First-principles data

| Formula | Case | Functional | Remark | Initial-state Ga 1s binding-energy shift (relative to its element's mean in the defect-free film) [eV] | Initial-state Ga 1s binding-energy shift (relative to the same atom without the defect) [eV] |
|---|---|---|---|---|---|
| a-InGaO (In:Ga = 1:2) | Ga atom (bonded to 4 O; 3.09 Å from the defect) at an O vacancy holding one H (charge -1; as H on metal; the missing O was bonded to 3 Ga; nearest metals Ga at 1.9 Å, Ga at 2.1 Å, Ga at 2.4 Å, Ga at 2.7 Å and Ga at 3.4 Å) | r2SCAN meta-GGA | not checked against measurements; a learned potential made the glass; it may ionize in a larger cell; metals trap two of the electrons, and in HSE06 such forms are almost never as stable as charge +1; without the cell's charged background, about 0.2 eV higher per unit of positive charge; with the core hole its sign may differ | 0.22 | 0.13 |